formula	space group	case	method	remark	result	measured
Mg2ScSbN4	P2/c	-	HSE06 hybrid DFT	-	computed least direct gap 3.51 eV; computed band gap with spin-orbit coupling 3.35 eV	-
K2AsP2	Fmmm	-	r2SCAN+rVV10	-	volume 28.9 Å³/atom	-
strontium zirconium oxide (SrZrO3)	R-3	-	r2SCAN meta-GGA	-	shear modulus 52 GPa; Young's modulus 137 GPa	SrZrO3 (perovskite, Pnma): Young's modulus = 169.5 GPa (ceramic, pressureless sintered, nanoindentation)
SrY2ZrN4	Cmmm	-	r2SCAN meta-GGA	-	mean surface energy of the equilibrium shape 0.93 J/m²; share of the equilibrium shape on its main form of face 67 %; flatness of the equilibrium shape 1.02; elongation of the equilibrium shape 1; sphericity of the equilibrium shape 0.81; formation energy of a 5 nm particle -1.618 eV per atom	-
OsAsSe	P2_1/c	-	r2SCAN+rVV10	-	volume 17.7 Å³/atom	-
GeSi19C20	P3m1	-	r2SCAN+rVV10	-	volume 10.4 Å³/atom	-
Rh3Al	I4/mmm	-	RPA on RPBE's orbitals, for r2SCAN's lowest face	-	surface energy by the RPA 2.25 J/m²	-
FeCo3Pt2 intermetallic	P4/mmm	-	r2SCAN meta-GGA	-	net magnetic moment 1.59 μB/atom	-
calcium gadolinium lutetium oxide (CaGdLuO4)	Pnma	-	HSE06 hybrid DFT	-	computed band gap 4.53 eV	-
MgNiScTaO6	R3	-	r2SCAN+U	-	formation energy -2.98 eV/atom	-
barium tantalum nitride (BaTaN2)	P4/nmm	-	r2SCAN meta-GGA	-	density 8.34 g/cm³; cohesive energy 6.07 eV/atom; states at Fermi level 0.448 per eV per atom	-
CsAlTaSi2N5	P3	-	r2SCAN+rVV10	-	formation energy -1.20 eV/atom	-
aluminum thorium tantalum oxide (AlThTaO6)	P2_12_12_1	-	HSE06 hybrid DFT	-	net magnetic moment 0.00 μB/atom	-
potassium beryllium vanadium oxide (KBeVO4)	I-4	(1 1 2) facet	r2SCAN meta-GGA	-	surface energy 0.60 J/m2	-
palladium silicide (Pd5Si2)	C2/c	(1 1 1) facet	RPBE	-	adsorption energy of H by RPBE -0.17 eV	-
rubidium potassium copper telluride (RbKCu2Te2)	P-3m1	-	r2SCAN meta-GGA	-	formation energy -0.70 eV/atom	-
titanium indium boride (TiInB)	P-6m2	(0001) facet	r2SCAN meta-GGA	-	surface energy 0.47 J/m2	-
calcium cadmium oxide (Ca2CdO3)	Fddd	-	HSE06 hybrid DFT	-	computed least direct gap 4.07 eV; computed band gap with spin-orbit coupling 3.98 eV	-
Co(2 1 1) slab	Fm-3m	-	r2SCAN meta-GGA	-	work function 4.61 eV	Co (fcc, Fm-3m): work function = 5 eV
NiAl3 intermetallic	Cmcm	(1 3 0) facet, non-spin-polarized	r2SCAN meta-GGA	-	work function 4.16 eV	-
BaMgSn intermetallic	P4/nmm	-	r2SCAN meta-GGA	-	density 4.67 g/cm³; energy above competing phases -89 meV/atom; cohesive energy 3.03 eV/atom; states at Fermi level 0.09 per eV per atom	-
NdTiO2N	P212121	-	HSE06+D3	4f moments left out	net magnetic moment 0.00 μB/atom	-
Cs2InBTe5	P-1	-	r2SCAN+rVV10	-	shear modulus 7 GPa; Young's modulus 17 GPa	-
NaNi2Al2SbSi2O12	P-1	-	r2SCAN+U	-	computed band gap 3.74 eV	-